Li2Rh2ZnAl2Si (P-4m2), (2 0 1) slab by DFT-r2SCAN => surface energy 1.3 J/m2
double perovskite La2MgPtO6 by DFT-HSE06 => calculated least direct gap 3.90 eV, calculated band gap with spin-orbit coupling 3.82 eV